one N atom on free-standing graphene with a divacancy whose 4 rim atoms each carry one H, at the transition state for passing through / HSE06-D3(BJ) on r²SCAN+rVV10 geometries / net spin moment: 1 μB
interstitial F near the interface of amorphous Al2O3 on amorphous InGaZnO4, 6.3 Å into the amorphous InGaZnO4 from interface 2, bonded to 2 In at charge +1, bonded to 2 In + 1 Zn at charge -1 / DFT-HSE06 (remark: one site in one model) / net spin moment (charge state 0): 1 μB / length of the F atom's shortest bond, to In (charge state 0): 2.195 Å / intrinsic atomic orbital (IAO) charge of the F atom (charge state 0): -0.54 e / largest Hirshfeld spin of one atom, on O (charge state 0): 0.54 μB
one N atom on free-standing monolayer 1H-MoS2 with O in place of one S of the upper face, site reached from the underside / RPBE-D3(0) on r²SCAN+rVV10 geometries / net spin moment: 1 μB
H-decorated B_Si near the interface of SiO2 on Si(001), interface model 2, 0.6 Å into the a-SiO2 from interface 1 / DFT-HSE06 (remark: one site in one model) / net spin moment (charge state +2): 0.00 μB
one molecule of NO on freestanding holey graphene with one carbon hexagon removed and the 6 C atoms bordering the hole exchanged for O, in its physisorption well on the way in / rev-vdW-DF2 on r²SCAN+rVV10 geometries / net spin moment: 1 μB
Si-site vacancy in the interface region of Al2O3 on a 4H-SiC(0001) substrate, in 4H-SiC, 3.3 Å from interface 1 on the Si face (0001) facing Al2O3, bonded to 4 C / DFT-HSE06 (remark: one site in one model; the defect moves or rebonds away from this site) / net spin moment (charge state +2): 0.00 μB / shortest distance across the vacancy, C-C (charge state +2): 1.50 Å
substitutional In on an Hf site near the amorphous HfO2/amorphous InGaZnO4 interface, a-HfO2 side, 5.7 Å from interface 1, site with 7 O nearest neighbors / DFT-HSE06 (remark: one site in one model) / net spin moment (charge state -1): 0.00 μB / length of the In atom's shortest bond, to O (charge state -1): 2.052 Å / intrinsic atomic orbital (IAO) charge of the In atom (charge state -1): 1.14 e
near-interface V_O–H defect in the o-Hf0.5Zr0.5O2(100)/a-SiO2 stack, in orthorhombic Hf0.5Zr0.5O2, 3.0 Å from interface 1 / DFT-HSE06 (remark: one site in one model; the passivant doesn't stay bonded at the defect; its depth differs with its charge) / net spin moment (charge state +3): 0.00 μB / length of the H atom's shortest bond, to O (charge state +3): 0.969 Å / intrinsic atomic orbital (IAO) charge of the H atom (charge state +3): 0.40 e
interstitial H near the amorphous Al2O3/β-Ga2O3(-201) interface, on the a-Al2O3 side, 4.2 Å from interface 2, bonds: 1 O at charge +1, 2 Al at charge -1 / DFT-HSE06 (remark: one site in one model) / net spin moment (charge state 0): 1 μB / intrinsic atomic orbital (IAO) charge of the H atom (charge state 0): 0.07 e / largest Hirshfeld spin of one atom, on H (charge state 0): 0.52 μB
C-site vacancy in the interface region of SiO2 on a 4H-SiC(11-20) substrate, in 4H-SiC, 2.3 Å from interface 1, site coordinated by 4 Si / DFT-HSE06 (remark: one site in one model; the carrier is trapped on other atoms nearby; involves a charge that breaks a bond of the interface's own) / net spin moment (charge state 0): 0.00 μB / shortest distance across the vacancy, Si-Si (charge state 0): 2.99 Å
O monovacancy near the interface of ZnO(11-20) capped with amorphous Al2O3, 0.8 Å from interface 2 in a-Al2O3, coordinated by 2 Al and 1 Zn / DFT-HSE06 (remark: one site in one model) / net spin moment (charge state +2): 0.00 μB / shortest distance across the vacancy, Al-Zn (charge state +2): 4.04 Å
V_O with added F near the a-HfO2/a-Al2O3 interface, 1.9 Å into the a-HfO2 from interface 1 / DFT-HSE06 (remark: one site in one model) / net spin moment (charge state +1): 0.00 μB / length of the F atom's shortest bond, to Hf (charge state +1): 2.134 Å / intrinsic atomic orbital (IAO) charge of the F atom (charge state +1): -0.51 e
Si vacancy decorated with 2 H atoms near the interface of Si2N2O on Si(001), z = 3.5 Å into Si, with z = 0 at interface 1 / DFT-HSE06 (remark: one site in one model) / net spin moment (charge state -2): 0.00 μB
interstitial-type O defect near the boundary of non-crystalline HfO2 on non-crystalline In2O3, 2.3 Å from interface 2 in a-In2O3, coordinated by 1 In and 1 O in the +2 charge state and by 3 In in the -2 charge state / DFT-HSE06 (remark: one site in one model; the defect moves or rebonds away from this site; its depth differs with its charge) / net spin moment (charge state -1): 1 μB / length of the O atom's shortest bond, to In (charge state -1): 2.096 Å / intrinsic atomic orbital (IAO) charge of the O atom (charge state -1): -0.71 e / largest Hirshfeld spin of one atom, on O (charge state -1): 0.57 μB
interstitial H near the interfaces of the HfO2/SiO2 stack on Si(001), 1.3 Å from the second SiO2/HfO2 interface, numbered 3, into amorphous HfO2, charge +1 bonded to 1 O, charge -1 bonded to 2 Hf / DFT-HSE06 (remark: one site in one model) / net spin moment (charge state -1): 0.00 μB / length of the H atom's shortest bond, to Hf (charge state -1): 1.959 Å / intrinsic atomic orbital (IAO) charge of the H atom (charge state -1): -0.29 e
an O vacancy near the interface of amorphous Al2O3 on monolayer WSe2, 2.5 Å into the amorphous Al2O3 from interface 2, at a site bonded to 3 Al / HSE06+D3(BJ) (remark: one site in one model) / net spin moment (charge state +1): 1 μB / shortest distance across the vacancy, Al-Al (charge state +1): 2.82 Å / largest Hirshfeld spin of one atom, on Al (charge state +1): 0.39 μB
Al_W with an adjacent S vacancy in freestanding single-layer 2H-WS2 / DFT-HSE06 (remark: may be a broken-symmetry spin state; such sites, shapes and spins missed their lab check) / net spin moment (charge +1): 0.0 μB
near-interfacial indium vacancy in the Al2O3/In0.5Ga0.5As(110) system, 7.0 Å deep in In0.5Ga0.5As at the lower interface 2, In0.5Ga0.5As(110)/Al2O3, 4 As neighbours / DFT-HSE06 (remark: one site in one model; the defect moves or rebonds away from this site) / net spin moment (charge state +1): 0.00 μB / shortest distance across the vacancy, As-As (charge state +1): 2.48 Å
interstitial Ga near the interface in model 2 of a-SiO2 on a-InGaZnO4, 0.5 Å into the amorphous InGaZnO4 from interface 2, bonded to 5 O at charge +3, bonded to 1 In + 3 O at charge +1 / DFT-HSE06 (remark: one site in one model; the defect moves or rebonds away from this site; its depth differs with its charge) / net spin moment (charge state +3): 0.00 μB / length of the Ga atom's shortest bond, to O (charge state +3): 1.879 Å / intrinsic atomic orbital (IAO) charge of the Ga atom (charge state +3): 1.07 e
near-interfacial nitrogen vacancy in the SiO2/GaN(1-100) system, 3.3 Å deep in GaN, measured from interface 1, 4-fold coordinated by Ga / DFT-HSE06 (remark: one site in one model) / net spin moment (charge state +1): 0.00 μB / shortest distance across the vacancy, Ga-Ga (charge state +1): 2.94 Å
interstitial O near the interface of SiO2 on Si0.75Ge0.25(110) strained to Si, 0.3-Å depth in Si0.75Ge0.25 relative to interface 1, 2 Si first neighbours at q = 0 versus 2 at q = -2 / DFT-HSE06 (remark: one site in one model) / net spin moment (charge state -2): 0.00 μB / length of the O atom's shortest bond, to Si (charge state -2): 1.731 Å / intrinsic atomic orbital (IAO) charge of the O atom (charge state -2): -0.97 e
Ge interstitial near the interface between HfO2/SiO2 and Si0.75Ge0.25(001) strained to Si, 0.9 Å into the Si0.75Ge0.25 from interface 4, the lower (001) face of Si0.75Ge0.25 against SiO2, bonded to 3 O at charge +2, bonded to 2 Si at charge -1 / DFT-HSE06 (remark: one site in one model) / net spin moment (charge state 0): 0.00 μB / length of the Ge atom's shortest bond, to Si (charge state 0): 2.306 Å / intrinsic atomic orbital (IAO) charge of the Ge atom (charge state 0): -0.34 e
W_Mo–H_ad complex in free-standing monolayer 2H-MoTe2 / DFT-HSE06 (remark: the same atoms are lower as another defect; such sites, shapes and spins missed their lab check) / net spin moment (charge -1): 0.0 μB / distance from the W atom to its nearest neighbour, Te (charge -1): 2.71 Å / Bader charge of the W atom (charge -1): 0.72 e / distance from the H atom to its nearest neighbour, Te (charge -1): 1.86 Å / height of the H atom above the sheet's outer atomic plane (charge -1): 1.18 Å / Bader charge of the H atom (charge -1): -0.32 e
O vacancy near the interface of SiO2 on Si3N4 (model 2), a-SiO2 side, 5.4 Å from interface 1, site with 2 Si nearest neighbors / DFT-HSE06 (remark: one site in one model; the carrier is trapped on other atoms nearby; its rebonding leaves an atom further out short of a bond) / net spin moment (charge state +1): 1 μB / shortest distance across the vacancy, Si-Si (charge state +1): 4.20 Å / largest Hirshfeld spin of one atom, on Si (charge state +1): 0.69 μB
an O vacancy with added H near the interface of amorphous SiO2 on monolayer MoS2, 1.8 Å into the amorphous SiO2 from interface 1 / HSE06+D3(BJ) (remark: one site in one model) / net spin moment (charge state -1): 0.00 μB / length of the H atom's shortest bond, to Si (charge state -1): 1.463 Å / intrinsic atomic orbital (IAO) charge of the H atom (charge state -1): -0.17 e / largest Hirshfeld spin of one atom, on Si (charge state -1): -0.19 μB
oxygen vacancy near the a-La2O3/a-HfO2 interface, 1.3 Å from interface 1 in a-HfO2, coordinated by 3 Hf and 1 La / DFT-HSE06 (remark: one site in one model; the defect moves or rebonds away from this site) / net spin moment (charge state +2): 0.00 μB / shortest distance across the vacancy, Hf-La (charge state +2): 3.32 Å
N vacancy plus O close to the interface between Si3N4 and a polar face of GaN, 1.4 Å from the N-face GaN (000-1) interface (interface 2) into the amorphous Si3N4 / DFT-HSE06 (remark: one site in one model) / net spin moment (charge state 0): 1 μB / length of the O atom's shortest bond, to Si (charge state 0): 1.618 Å / intrinsic atomic orbital (IAO) charge of the O atom (charge state 0): -0.87 e / largest Hirshfeld spin of one atom, on Si (charge state 0): 0.51 μB
H interstitial near the Ge(001) interface with HfO2, 1.4 Å into the amorphous HfO2 from interface 2, the lower (001) face of Ge against HfO2, bonded to 1 O at charge +1, bonded to 2 Hf at charge -1 / DFT-HSE06 (remark: one site in one model; its depth differs with its charge) / net spin moment (charge state -1): 0.00 μB / length of the H atom's shortest bond, to Hf (charge state -1): 1.995 Å / intrinsic atomic orbital (IAO) charge of the H atom (charge state -1): -0.34 e
O vacancy complexed with NH near the o-Hf0.5Zr0.5O2(100)/a-Al2O3 heterointerface, 0.0 Å into the a-Al2O3 from interface 1 / DFT-HSE06 (remark: one site in one model; the passivant doesn't stay bonded at the defect) / net spin moment (charge state +3): 1 μB / largest Hirshfeld spin of one atom, on N (charge state +3): 0.61 μB
As dangling bond (backed by two Ga and one As) with added F near the interface of Al2O3 on As-terminated GaAs(001), within GaAs at 1.2 Å from interface 2, formed by Al2O3 and the lower GaAs(001) surface terminated by arsenic / DFT-HSE06 (remark: one site in one model; the passivant doesn't stay bonded at the defect; the defect moves or rebonds away from this site) / net spin moment (charge state 0): 0.00 μB / length of the F atom's shortest bond, to Al (charge state 0): 1.870 Å / intrinsic atomic orbital (IAO) charge of the F atom (charge state 0): -0.54 e
an O vacancy with added 2 H near the interface of HfO2 on Si(001), 1.1 Å into the amorphous HfO2 from interface 1, the upper (001) face of Si against HfO2 / DFT-HSE06 (remark: one site in one model) / net spin moment (charge state +2): 0.00 μB
V_O with added S near the a-La2O3/a-SiO2 interface, 0.5 Å into the a-La2O3 from interface 1 / DFT-HSE06 (remark: one site in one model) / net spin moment (charge state 0): 0.00 μB / length of the S atom's shortest bond, to Si (charge state 0): 2.069 Å / intrinsic atomic orbital (IAO) charge of the S atom (charge state 0): -0.51 e